Computed values

- Sr5N2S2(110) surface (space group #12), 13.4 Å film: DFT-HSE06 surface formation energy 0.6 J/m^2
- MgTaNi2(110) surface (space group #123), 4.3 Å film: SG4 (remark: doubtful: it includes the strain energy of another functional's geometry) surface formation energy 1.8 J/m^2
- CaPdAs2(001) surface (space group #63), 4.6 Å film: optB88-vdW (remark: doubtful: it includes the strain energy of another functional's geometry) surface formation energy 0.6 J/m^2
- CaRuBN(100) surface (space group #129), 3.6 Å film: PET-OMAD-S (machine-learned potential) surface formation energy 1.7 J/m^2
- Ta5Mo(100) surface (space group #12), 4.9 Å film: r2SCAN+SOC (remark: doubtful: it includes the strain energy of another functional's geometry) surface formation energy 2.8 J/m^2
- AgBi2S3F(010) surface (space group #11), 9.8 Å film: DFT-r2SCAN surface formation energy 0.4 J/m^2
- TiSnS4(110) surface (space group #74), 5.0 Å film: DFT (LDA) surface formation energy 0.5 J/m^2
- TaNi5(100) surface (space group #12), 15.2 Å film: DFT-PBEsol surface formation energy 2.7 J/m^2
- CdHgZnSe3(010) surface (space group #8), 6.3 Å film: optB86b-vdW (remark: doubtful: it includes the strain energy of another functional's geometry) surface formation energy 0.4 J/m^2
- thortveitite-type Co2P2O7(110) surface, 5.0 Å film: DFT-r2SCAN (remark: doubtful: the cell's symmetry or starting geometry may have kept it from a lower structure) surface formation energy 0.6 J/m^2
- ScW (space group P4/nmm), (001) surface, 7.5 Å film: SOGGA (remark: doubtful: it includes the strain energy of another functional's geometry) surface formation energy 0.9 J/m^2
- Nb5Pd4As4 (space group I4/m), (110) surface, 7.4 Å film: MACE-MPA-0 (machine-learned potential) surface formation energy 1.3 J/m^2
- ordered Mg0.4Cd0.6S(11-20) surface (space group #166), 7.5 Å film: DFT-HSE06 (remark: doubtful: it includes the strain energy of another functional's geometry) surface formation energy 0.7 J/m^2
- ordered Sr0.5Ca0.5O2(010) surface (space group #12), 9.5 Å film: DFT-r2SCAN surface formation energy 0.7 J/m^2
- YLuS3(110) surface (space group #63), 7.1 Å film: PET-MAD-S 1.6 (machine-learned potential) surface formation energy 1.0 J/m^2
- Ca3Y (space group P4/nmm), (001) surface, 21.5 Å film: DFT-HSE06 (remark: doubtful: it includes the strain energy of another functional's geometry) surface formation energy 0.5 J/m^2
- VMn2Co (space group Fm-3m), (110) surface, 4.0 Å film: DFT-r2SCAN (remark: doubtful) surface formation energy 2.2 J/m^2
- Pd2Au3Sn2(100) surface (space group #12), 13.8 Å film: DFT-PBEsol surface formation energy 1.1 J/m^2
- Hf2Te3(10-10) surface (space group #148), 7.9 Å film: DFT-HSE06 (remark: doubtful: it includes the strain energy of another functional's geometry) surface formation energy 0.6 J/m^2
- BaAgBiS3(001) surface (space group #11), 8.8 Å film: DFT-r2SCAN surface formation energy 0.4 J/m^2
- ZrMo2SiC4(11-20) surface (space group #156), 5.1 Å film: AM05 (remark: doubtful: it includes the strain energy of another functional's geometry) surface formation energy 2.1 J/m^2
- FeB-type TiSi(110) surface (space group #62), 4.7 Å film: PET-OMAD-S (machine-learned potential) surface formation energy 2.0 J/m^2
- SrRuIrSi2(100) surface (space group #119), 12.5 Å film: HSEsol (remark: doubtful: it includes the strain energy of another functional's geometry) surface formation energy 2.1 J/m^2
- SrAuAg(110) surface (space group #62), 4.0 Å film: DFT-HSE06 (remark: doubtful: it includes the strain energy of another functional's geometry) surface formation energy 0.7 J/m^2
- TiNb2C2 (space group C2/c), (110) surface, 17.8 Å film: WC (remark: doubtful: it includes the strain energy of another functional's geometry) surface formation energy 3.4 J/m^2
- BaY4In5(110) surface (space group #123), 8.0 Å film: PET-MAD-S 1.6 (machine-learned potential) surface formation energy 0.8 J/m^2
- YFe4Sn6(001) surface (space group #121), 14.1 Å film: MACE-MPA-0 (machine-learned potential) surface formation energy 0.8 J/m^2
- IrInO4(001) surface (space group #14), 13.1 Å film: CHGNet 0.3.0 (machine-learned potential) surface formation energy 0.8 J/m^2
- Ca2CdSb2(100) surface (space group #36), 9.2 Å film: DFT-HSE06 surface formation energy 0.8 J/m^2
- HfNb2Sb(001) surface (space group #63), 3.6 Å film: PET-MAD-S 1.6 (machine-learned potential) surface formation energy 1.9 J/m^2
- PbFCl-type NdSeF(100) surface, 4.0 Å film: TM (remark: doubtful: it includes the strain energy of another functional's geometry) surface formation energy 0.6 J/m^2
- Hf2IrPd(010) surface (space group #63), 9.6 Å film: optB88-vdW (remark: doubtful: it includes the strain energy of another functional's geometry) surface formation energy 2.1 J/m^2